WC run on hexagonal V₂CO in No. 194, applied [0001]–[11̄00] shear of +3.6% finished: density of states within about 0.2 eV of the Fermi level = 0.613 states/eV per atom
r2SCAN+rVV10 run on tetragonal BaInTe₂F in No. 123 finished: density of states within about 0.2 eV of the Fermi level = 0.300 states/eV per atom
rVV10 run on MnCo2Ga3 in P4/mmm finished: density of states within about 0.2 eV of the Fermi level = 0.444 states/eV per atom, spin polarisation near the Fermi level = -9.32 %, largest spin moment on one atom = 2.492 μB
OFR2 run on tetragonal PdAu₆Sn intermetallic in No. 139 finished: density of states within about 0.2 eV of the Fermi level = 0.260 states/eV per atom
mBEEF run on CrB-type scandium monosilicide, +2% biaxial strain parallel to (100) finished: density of states within about 0.2 eV of the Fermi level = 0.515 states/eV per atom, mean Fermi velocity = 4.387 10⁵ m/s, energy relative to the unstrained cell = 7.773 meV/atom, mean in-plane stress, positive in tension = 3.931 GPa
r²SCAN run on trigonal CoPtRu₂Si₅ (cobalt platinum ruthenium silicide) in No. 156 finished: density of states within about 0.2 eV of the Fermi level = 0.396 states/eV per atom
SG4 run on tetragonal Mg₃Au₄Al intermetallic in No. 139 finished: density of states within about 0.2 eV of the Fermi level = 0.249 states/eV per atom
AM05 run on tetragonal MnFe₂Ni intermetallic in No. 123, +1.6% biaxial strain parallel to (001) (remark: doubtful) finished: density of states within about 0.2 eV of the Fermi level = 1.073 states/eV per atom, mean Fermi velocity = 3.007 10⁵ m/s, spin polarisation near the Fermi level = 9.85 %, largest spin moment on one atom = 1.863 μB
PBEsol run on orthorhombic Pt₃Co₃Al₂ intermetallic in No. 47 finished: density of states within about 0.2 eV of the Fermi level = 1.031 states/eV per atom, spin polarisation near the Fermi level = -72.45 %, shear modulus (Hill average) = 88.39 GPa, Young's modulus (Hill average) = 234.0 GPa, largest spin moment on one atom = 1.502 μB, Poisson's ratio (Hill average) = 0.324
LDA run on tetragonal SrHfSb (strontium hafnium antimonide) in No. 139 finished: density of states within about 0.2 eV of the Fermi level = 0.875 states/eV per atom
LDA run on Hf6SnSi in Pm-3 finished: density of states within about 0.2 eV of the Fermi level = 1.153 states/eV per atom
PBEsol run on monoclinic Ce₂Ru₂Al₂C (cerium ruthenium aluminum carbide) in No. 12 finished: density of states within about 0.2 eV of the Fermi level = 1.779 states/eV per atom, spin polarisation near the Fermi level = 47.12 %, largest spin moment on one atom = 0.373 μB